We ran r2SCAN on RbZn3F9 in #191 and found that its Zn 3d partial density of states at the Fermi level per eV per Zn atom is 0.49 and its F 2p partial density of states at the Fermi level per eV per F atom is 0.35.
We ran r2SCAN on Ni7AlSn2As2 in #139 and found that its Ni 3d partial density of states at the Fermi level per eV per Ni atom is 0.40, its Al 3p partial density of states at the Fermi level per eV per Al atom is 0.12, its Sn 5s partial density of states at the Fermi level per eV per Sn atom is 0.090, its Sn 5p partial density of states at the Fermi level per eV per Sn atom is 0.26, its As 4s partial density of states at the Fermi level per eV per As atom is 0.018 and its As 4p partial density of states at the Fermi level per eV per As atom is 0.29.
When Ba3Zn2Ge3 in #63 is calculated with r2SCAN, the Ba 5d partial density of states at the Fermi level per eV per Ba atom is 0.024, the Zn 3d partial density of states at the Fermi level per eV per Zn atom is 0.00, the Ge 4s partial density of states at the Fermi level per eV per Ge atom is 0.004 and the Ge 4p partial density of states at the Fermi level per eV per Ge atom is 0.018.
We ran r²SCAN+rVV10 on CsTa2S4 in Pnnm and found that its Ta 5d partial density of states at the Fermi level per eV per Ta atom is 0.90 and its S 3p partial density of states at the Fermi level per eV per S atom is 0.093.
We ran r2SCAN on Hf3Pd7 in #12 and found that its Hf 5d partial density of states at the Fermi level per eV per Hf atom is 0.87 and its Pd 4d partial density of states at the Fermi level per eV per Pd atom is 0.19.
When LaAuGa in #44 is calculated with r2SCAN, the La 5d partial density of states at the Fermi level per eV per La atom is 0.69, the La 4f partial density of states at the Fermi level per eV per La atom is 0.076, the Au 5d partial density of states at the Fermi level per eV per Au atom is 0.038, the Ga 4s partial density of states at the Fermi level per eV per Ga atom is 0.019 and the Ga 4p partial density of states at the Fermi level per eV per Ga atom is 0.22.
We ran r2SCAN on ScPtZn11 in #12 and found that its Sc 3d partial density of states at the Fermi level per eV per Sc atom is 1.28, its Pt 5d partial density of states at the Fermi level per eV per Pt atom is 0.29 and its Zn 3d partial density of states at the Fermi level per eV per Zn atom is 0.009.
We ran r²SCAN+rVV10 on TiNbTe4 in #10 and found that its Ti 3d partial density of states at the Fermi level per eV per Ti atom is 1.13, its Nb 4d partial density of states at the Fermi level per eV per Nb atom is 1.37, its Te 5s partial density of states at the Fermi level per eV per Te atom is 0.006 and its Te 5p partial density of states at the Fermi level per eV per Te atom is 0.20.
When Ba3Pt2Sn4 in #12 is calculated with r2SCAN, the Ba 5d partial density of states at the Fermi level per eV per Ba atom is 0.38, the Pt 5d partial density of states at the Fermi level per eV per Pt atom is 0.27, the Sn 5s partial density of states at the Fermi level per eV per Sn atom is 0.032 and the Sn 5p partial density of states at the Fermi level per eV per Sn atom is 0.52.
We ran r2SCAN on SrZn2Al6 in #123 and found that its Sr 4d partial density of states at the Fermi level per eV per Sr atom is 0.50, its Zn 3d partial density of states at the Fermi level per eV per Zn atom is 0.010 and its Al 3p partial density of states at the Fermi level per eV per Al atom is 0.34.
When MgRu2Zn in #99 is calculated with r2SCAN, the Ru 4d partial density of states at the Fermi level per eV per Ru atom is 0.54 and the Zn 3d partial density of states at the Fermi level per eV per Zn atom is 0.003.
When Sc4RuAl3 in #123 is calculated with r2SCAN, the Sc 3d partial density of states at the Fermi level per eV per Sc atom is 0.46, the Ru 4d partial density of states at the Fermi level per eV per Ru atom is 0.11 and the Al 3p partial density of states at the Fermi level per eV per Al atom is 0.17.
We ran r²SCAN+rVV10 on LaAc2ThBi4 in #10 and found that its Bi 6s partial density of states at the Fermi level per eV per Bi atom is 0.002 and its Bi 6p partial density of states at the Fermi level per eV per Bi atom is 0.064.
When Zr3Ga in Pm-3n is calculated with r2SCAN, the Zr 4d partial density of states at the Fermi level per eV per Zr atom is 1.09, the Ga 4s partial density of states at the Fermi level per eV per Ga atom is 0.036 and the Ga 4p partial density of states at the Fermi level per eV per Ga atom is 0.32.
When V2Fe2Co2GeSi in P-4m2 is calculated with r2SCAN, the V 3d partial density of states at the Fermi level per eV per V atom is 0.54, the Fe 3d partial density of states at the Fermi level per eV per Fe atom is 0.30, the Co 3d partial density of states at the Fermi level per eV per Co atom is 0.21, the Ge 4s partial density of states at the Fermi level per eV per Ge atom is 0.003, the Ge 4p partial density of states at the Fermi level per eV per Ge atom is 0.064 and the Si 3p partial density of states at the Fermi level per eV per Si atom is 0.080.
When Rb3AgPd2F9 in #164 is calculated with r2SCAN, the Ag 4d partial density of states at the Fermi level per eV per Ag atom is 0.92, the Pd 4d partial density of states at the Fermi level per eV per Pd atom is 0.50 and the F 2p partial density of states at the Fermi level per eV per F atom is 0.13.